Calculated properties

Task: estimate the HISS result for an O vacancy with extra Cl near the As-terminated In0.5Ga0.5As(001)/Al2O3 interface (1.0 Å into the amorphous Al2O3 from interface 1, the upper (001) face of In0.5Ga0.5As terminated in arsenic, against Al2O3) (remark: one site in one model; shallow levels aren't counted; the defect moves or rebonds away from this site; includes a wider rearrangement of the stack).
Answer: q(E_F = E_VBM), In0.5Ga0.5As 1 e and lowest-energy charge state with the Fermi level at the In0.5Ga0.5As CBM -1 e

Task: estimate the r2SCAN-D4/SMD//B3LYP-D4 result for Si–Ge bond oxidation in SiH(GeH3)2-GeH3 (SiGe cluster model) by aqueous H2SO5 (extra explicit H2O: 3, etchant: 1 M and preassociated, oxidation: single-step) (remark: this method missed its lab check; the change with temperature is unreliable; another saddle is lower in this method; ωB97M-V's barriers for Ge and SiGe are far above those from measured etch rates).
Answer: common logarithm of the transition-state theory (TST) rate per bond per second with 1 molar pre-associated etchant at 80 °C -3.4 and common logarithm of the transition-state theory (TST) rate per bond per second with 1 molar pre-associated etchant at 130 °C -2.6

Q: What does RPBE give for a Si dangling bond (backed by two Ge and one Si) near the interface of HfO2/SiO2 on Si0.75Ge0.25(001) strained to Si (0.6 Å into the Si0.75Ge0.25 from interface 4, the lower (001) face of Si0.75Ge0.25 against SiO2, total charge 0, reaction: Si• + HF → Si-F + H) (remark: one path at one site in one model; not checked against measurements)?
A: The reaction energy from isolated reactants to isolated products is 0.96 eV.

Task: estimate the optB86b-vdW result for a bilayer of GaSe-type GaInSe2 (Se-In-Ga-Se from the bottom) on SnSe2 sliding from AbC AccA to AbC BaaB stacking (stacking listed bottom to top, anions in uppercase, layers strained to a common in-plane lattice constant) (remark: not checked against measurements; sensitive to the choice of valence shells).
Answer: interlayer binding energy (in AbC AccA stacking) 19.86 meV/Å², sliding energy barrier per cell from AbC AccA stacking 22.57 meV per unit cell, sliding barrier per area out of AbC AccA stacking 1.748 meV/Å², interlayer sliding barrier for sliding away from AbC BaaB stacking 11.72 meV per unit cell and peak interlayer shear stress out of AbC AccA stacking 348 MPa

Q: What does PBEsol ΔSCF on r2SCAN+rVV10 geometries give for a C atom (in a molecule with no bond to the surface; bonded to 2 H, C and Ga; one of 3 alike) of intact adsorbed GaEt3 on bare Rh(111) slab (θ = 1.01 nm⁻²) (remark: not checked against measurements; at best metastable, as a reacted form is lower; a charge-transfer final state, so the main line may lie higher)?
A: The core-level C 1s binding-energy shift (relative to C bonded to 2 H, C and Ga in gaseous GaEt3, after adding the adsorbate-free surface's work function) is -0.73 eV.

Q: What does G0W0@ωB97X-D3(BJ)//ωB97X-D3(BJ) give for gaseous BMe(NH2)2 (name: diamino(methyl)borane)?
A: The ionization energy of occupied level 7, counted from the highest, degenerate levels grouped is 16.9 eV and the ionization energy of occupied level 8, counted from the highest, degenerate levels grouped is 17.6 eV.

Q: What does rev-vdW-DF2 give for O2* on C2H5-precovered Ru(0001), 4.9 C2H5 nm⁻² (in-plane cell area 1.02 nm²) (remark: this method missed its lab check on clean surfaces; an adsorbed state may be short-lived; the layer has a lower arrangement that the search missed; the search may have missed a lower arrangement of the layer)?
A: The adsorption energy E_ads (negative = bound) is -1.18 eV.

Task: estimate the transition-state theory with Eckart tunneling on ωB97M-V//ωB97X-D3(BJ) result for the bimolecular gas-phase abstraction step CF3 + Ta(CH3)3Cl2 → CHF3 + Ta(CH2)(CH3)2Cl2 (remark: not checked against measurements).
Answer: log10 of the reaction efficiency k/k_coll at 100 °C in the high-pressure limit -7.6, log10 of the reaction efficiency k/k_coll at 200 °C in the high-pressure limit -7.1, log10 of the reaction efficiency k/k_coll at 300 °C in the high-pressure limit -6.7 and log10 of the reaction efficiency k/k_coll at 400 °C in the high-pressure limit -6.4